First-principles data

Compound & Space group & System & Functional & Remark & Result \\
\hline
ordered Cs$_{0.5}$K$_{2.5}$Sb & P3m1, #156 & - & HSE06 & - & theoretical energy gap 0.80 eV \\
Nb4 O5 & P4$_2$/nmc, #137 & -1.2% equibiaxial strain in (100) & PBEsol+DMFT & - & max. long-lived d moment (PM state) 0.086 μB; largest instantaneous d-electron local moment 1.578 μB; m*/m$_{band}$ 1.128 \\
C1 Si2 Sn9 & P3m1, #156 & ε = -2.4% along [1$\bar{1}$00], all other strain components zero & r2SCAN & - & mean density of states in a window of roughly ±0.4 eV centred on E$_F$ 0.186 states/eV per atom; E$_{strain}$ 5.237 meV/atom; stress along the uniaxial loading direction (positive for tension) -2.232 GPa \\
Ba2SrSb2 & P-3m1 & - & HSE06+SOC & - & theoretical minimum direct energy gap 1.102 eV \\
Al3 V1 Zr2 & R$\bar{3}$m, #166 & FM & PBEsol & - & heat of formation -0.41 eV atom⁻¹ \\
GeSn3 & Pmmn & - & PBEsol & - & heat of formation 0.02 eV atom⁻¹ \\
Ag4 Ge1 Hg2 Se4 Si1 Te4 & C2, #5 & - & mBEEF & doubtful: it includes the strain energy of another functional's geometry & heat of formation -0.22 eV atom⁻¹ \\
Co4 Na1 O8 Y1 & F$\bar{4}$3m, #216 & -2% equibiaxial strain in (001) & PBEsol & doubtful & hole conductivity effective mass (directional harmonic mean) 5.809 m_e \\
Au3 Co1 In2 & Cm, #8 & - & PBEsol & - & net magnetization 0.23 Bohr magnetons per atom \\
B1 Fe2 Ta1 & Cmcm, #63 & - & PBEsol & - & B$_0$ 268 GPa \\
In3 Ir4 Ti1 & I4/mmm, #139 & - & MACE-MPA-0 (machine-learned potential) & - & volume 16.6 Å³/atom \\
Ga3Al4BN8 & P3m1 & - & r2SCAN & - & hole conductivity effective mass (directional harmonic mean) 0.719 m_e \\
Pt1 S4 Se2 Zr2 & Cm, #8 & - & MVS & - & hole conductivity effective mass (directional harmonic mean) 0.514 m_e \\
Ge1 In2 O6 Zn1 & R3, #146 & - & HSE06 & - & theoretical minimum direct energy gap 3.362 eV \\
MgHg2Te3 & P-3m1 & - & HSE06 & doubtful: it includes the strain energy of another functional's geometry & heat of formation -0.31 eV atom⁻¹ \\
Fe3 Ga1 N1 & Cmcm, #63 & +0.5% equibiaxial strain in (001) & r2SCAN & - & distance from Ga to its farthest first-shell neighbor 2.828 Å; strain perpendicular to the (001) plane -0.237 % \\
NaFeH3 & P63/mmc & spins parallel & AM05 & - & net magnetization 0.36 Bohr magnetons per atom \\
B2 Pd3 Yb1 & P6/mmm, #191 & - & PET-OMat-S (machine-learned potential) & - & volume 13.8 Å³/atom \\
C1 Si3 & P$\bar{4}$m2, #115 & - & MACE-MPA-0 (machine-learned potential) & doubtful: it relaxed to a cell whose proportions differ from the given one's by over 8% & B$_0$ 110 GPa \\
C3 Mo1 Ta1 Ti1 & P3m1, #156 & at a pressure of 12 GPa & PET-OMat-S (machine-learned potential) & - & volume 10.2 Å³/atom \\
Ba3Nb2ZrO9 & P-3m1 & - & SevenNet-0 (machine-learned potential) & - & lowest optical phonon frequency at Γ (imaginary shown as negative) 83.20 cm-1 \\
Mg2HgS2Te & I-4m2 & - & PET-OMat-S (machine-learned potential) & - & isotropic shear modulus μ (Hill approximation) 15.28 GPa; aggregate Young's modulus Y (VRH) 41.23 GPa; elastic stiffness c11 74.92 GPa; elastic stiffness c12 26.28 GPa; elastic stiffness c13 38.00 GPa; elastic stiffness c33 56.18 GPa \\
Ca2 Ga3 La1 Pd1 Pt2 & Amm2, #38 & at a pressure of 6 GPa & r2SCAN & doubtful: the k-mesh, or the interpolation on it, may be too coarse & a-axis length 4.064 Å; lattice parameter b 12.19 Å; c-axis length 6.999 Å \\
Fe1 Ni3 Pt4 & P4/mmm, #123 & - & r2SCAN & - & heat of formation -0.18 eV atom⁻¹ \\
VFeIrNi & Pmmm & - & PBEsol & doubtful & heat of formation -0.32 eV atom⁻¹ \\
Mo2 P1 & I4/mcm, #140 & - & PBEsol & - & elastic stiffness c33 240.2 GPa; elastic stiffness c44 74.19 GPa; Poisson's ratio from the Hill-averaged bulk and shear moduli 0.358; longitudinal wave speed c$_L$ in a polycrystal 6.381 km s⁻¹; transverse sound velocity v$_t$ of the polycrystalline aggregate 3.002 km s⁻¹; elastic Debye temperature θ$_D$ 419.4 K \\
Ir4Co4Si3Ge & Pm & - & PBEsol & - & volume 12.1 Å³/atom \\
Cd1 N1 O2 Ta1 & P4mm, #99 & - & SCAN & - & heat of formation -1.63 eV atom⁻¹ \\
Al3 Mn1 Ru2 & P4/mmm, #123 & - & SevenNet-l3i5 (machine-learned potential) & - & heat of formation -0.57 eV atom⁻¹ \\
Fe4 Ni1 Pt4 & I4/mmm, #139 & - & PBEsol & - & heat of formation -0.11 eV atom⁻¹ \\
GaBAs2 & P-4m2 & - & PBEsol+D3(BJ) & - & volume 17.5 Å³/atom \\
Au1 Co9 Sn2 & P$\bar{3}$m1, #164 & - & HSE12s & - & mean density of states in a window of roughly ±0.4 eV centred on E$_F$ 0.347 states/eV per atom; spin polarisation near the Fermi level -39.03 %; largest single-site spin moment (m$_{max}$) 2.160 μB \\